formula; symmetry; case; method; result
CaCdZnO₃; P3m1; -; GGA-PBEsol; hole mass (harmonic mean over directions) 0.607 m_e
GeHf₅N₈; I-4; -2.25% biaxial strain in the (001) plane, other dimensions held; PET-OMat-S (machine-learned potential); "energy relative to the unstrained cell 10.27 meV/atom; mean in-plane stress, positive in tension -4.309 GPa"
Mn₃Fe₂Ni₅; P4/mmm; -; SevenNet-0 (machine-learned potential); formation energy 0.01 eV per atom
CdBrI; -; sheet; GGA-PBE; lowest optical phonon at the zone centre (negative if imaginary) 54.69 cm⁻¹